Calculated properties

formula & space group & system & method & remark & result \\
\hline
tetragonal CuZrHf & P4/mmm, No. 123 & on the lattice of HfTiCu & DFT (r2SCAN) & - & mean distance to the nearest neighbour 2.731 Å; mean distance from the Zr site to its 13 nearest neighbours 2.967 Å \\
Sn2PbSi & I-42d & +1% uniaxial strain along [110] & r²SCAN+SOC & - & density of states within about 0.2 eV of the Fermi level 0.058 states/eV per atom \\
rhombohedral Al5InN4As2 & R3, No. 146 & +1.6% biaxial strain in the (0001) plane & DFT (r2SCAN) & - & static dielectric constant 12.5 \\
zinc-blende BP & F-43m & +2% uniaxial strain along [110], other dimensions held & BLYP & - & energy relative to the unstrained cell 5.357 meV/atom; uniaxial stress, positive in tension 6.933 GPa \\
tetragonal IrBaGe & P4/nmm, No. 129 & +3% biaxial strain in the (001) plane, other dimensions held & hybrid DFT (HSE06) & - & computed band gap 0.00 eV \\
monoclinic Al4NPSb2 & Pm, No. 6 & on the lattice of Al4NPAs2 & DFT (PBEsol) & - & density of states within about 0.2 eV of the Fermi level 0.132 states/eV per atom \\
tetragonal cadmium diarsenide & I4122, No. 98 & at 3 GPa & DFT (PBEsol) & - & shear modulus (Hill average) 18.68 GPa; Young's modulus (Hill average) 50.75 GPa; elastic constant C11 61.18 GPa; elastic constant C12 54.62 GPa; elastic constant C13 53.10 GPa \\
tetragonal MoSi & P4/nmm, No. 129 & - & N12 & - & resistivity times mean free path, ρλ (in the basal plane) 16.17 10⁻¹⁶ Ω m²; resistivity times mean free path, ρλ (along c) 20.92 10⁻¹⁶ Ω m² \\
monoclinic CrSc2N3 & C2/m, No. 12 & - & DFT (PBEsol) & - & formation energy -1.53 eV/atom \\
rhombohedral BeK2Rb2As2 & R-3m, No. 166 & - & TM & - & formation energy -0.39 eV/atom \\
Cs3LiMoWO8 & P3m1 & - & PET-OMat-S (machine-learned potential) & - & bulk modulus 17 GPa \\
hexagonal GaAgHf4N2 & P-6m2, No. 187 & - & DFT (PBEsol) & - & bulk modulus 166 GPa \\
Al2CO & R-3m & +3% biaxial strain in the (11-20) plane, other dimensions held & hybrid DFT (HSE06) & - & lowest optical phonon at the zone centre (negative if imaginary) 135.1 cm⁻¹ \\
rhombohedral Ca2SbBr & R-3m, No. 166 & - & hybrid DFT (HSE06) & - & computed band gap 1.54 eV \\
monoclinic PbSnGe3Si3 & Pm, No. 6 & +2% biaxial strain in the (001) plane, other dimensions held & OFR2 & - & computed band gap 0.00 eV \\
cotunnite-type PbBr2 & Pnma & at 2 GPa & PET-OMAD-S (machine-learned potential) & without LO-TO splitting & highest zone-center phonon frequency 146 cm-1 \\